{"compound": "surface-hydroxylated α-Al2O3(0001) with bridge-bonded OH at an areal density of 15.3 nm⁻²", "system": "loss peak (mostly the antisymmetric deformation of CH3 bonded to Si) in the infrared difference spectrum (after less before, reacting groups only, field normal to the surface, 20 cm-1 line width) of the step O-SiMe3* + ZnEt2 → O-ZnEt* + SiMe3Et (earlier: SiMe3(NMe2) binds at O-H and loses NMe2 as HNMe2), 1.4 nm² supercell", "method": "r2SCAN+rVV10", "remark": "such values missed their lab check in r2SCAN+rVV10; the product may have lower forms", "harmonic wavenumber [cm-1]": 1490}
{"compound": "HCOOH* → CHOH* + O* on Ru(10-15) at a DMBD precoverage of 1.2 nm⁻²", "system": "1.69 nm² cell, dmbd: 2,3-dimethylbutadiene", "method": "r2SCAN+rVV10//rev-vdW-DF2", "remark": "not checked against measurements; an adsorbed state may be short-lived", "reaction energy (each species adsorbed separately) [eV]": -0.77}
{"compound": "wurtzite OZn", "system": "Fe_i defect, q = +3, S = 5/2, without phonon–carrier scattering, orientational average", "method": "PBEsol (partly with r2SCAN force constants) + T-matrix and Boltzmann transport", "remark": "the same calculation in r2SCAN missed its lab check on dopants that give free carriers; the defect's scattering is probably a little low; leaves out scattering by the defect's spin or reorientation", "lattice thermal conductivity at 300 K (1e17 defects/cm³) [W/(m K)]": 46.3, "lattice thermal conductivity at 300 K (1e18 defects/cm³) [W/(m K)]": 45.3, "lattice thermal conductivity at 300 K (1e19 defects/cm³) [W/(m K)]": 38.8, "lattice thermal conductivity at 300 K (1e20 defects/cm³) [W/(m K)]": 21.3, "lattice thermal conductivity at 300 K (1e21 defects/cm³) [W/(m K)]": 7.29}
{"compound": "amorphous In-Ga-Zn oxide (In:Ga:Zn = 10:1:1)", "system": "O atom (neighbours Zn at 1.86 Å (which has 3 O), In at 2.12 Å (4 O), In at 2.15 Å (6 O); 2.6 Å from the defect) at an O vacancy with one H 2.6 Å away (charge -1; as H on metal; the missing O was bonded to 3 In; the metals nearest to the vacant site are In at 1.9 Å, In at 2.2 Å, In at 2.3 Å, In at 2.9 Å and Zn at 3.2 Å)", "method": "HSE06 on r2SCAN geometries", "remark": "such values missed their lab check; a learned potential made the glass; it may ionize in a larger cell; metals trap two of the electrons, and in HSE06 such forms are almost never as stable as charge +1", "quadrupole coupling C_Q of ¹⁷O [MHz]": 5.71, "field-gradient asymmetry η": 0.25}
{"compound": "w-AlN", "system": "H_i–Ca_Al complex, total spin moment of 0 μB in the 0 charge state and 1 μB in the -1 charge state, with a metastable structure in the -1 charge state", "method": "DD-r2SCAN + one-dimensional multiphonon theory with HSE06 coupling", "remark": "one charge is never the lowest (negative U); one vibration describes it poorly; such values missed their lab check badly, and real capture can be far faster", "direct multiphonon capture cross-section at 300 K (electron capture at charge 0) [cm²]": 3.4e-18}
{"compound": "C on N's site beside a vacancy of N in free-standing monolayer h-BN", "method": "dielectric-dependent range-separated hybrid r2SCAN", "remark": "the conduction band edge is a weakly bound state; such values missed their lab check", "transition level below conduction band (+1/0) [eV]": 5.93, "transition level below conduction band (0/-1) [eV]": 1.68}
{"compound": "clean InP(110) surface after uptake of 10.9 Br atoms/nm²", "system": "removal of one surface atom as PBr3(g), surface unit cell of 1.47 nm²", "method": "HSE06//r2SCAN+rVV10", "remark": "not checked against measurements; a rebuilt layer, which a real surface needn't reach; an upper bound", "removal energy (at the easiest site found, with any ligands taken from the surface) [eV]": 2.82}
{"compound": "ordered Hf0.5Zr0.5O2", "space_group": "Pc", "system": "W_Hf–Mg_Hf complex, polar orthorhombic phase, Hf and Zr in alternate (001) planes, charge +1, spin 1/2, about C1 symmetry, nucleus: Hf with 7 O at 2.02 to 2.28 Å, 2.28 Å from the atom with the most spin", "method": "PBEsol on HSE06 geometries", "net spin on the atom (in its Voronoi cell) [electrons]": -0.010}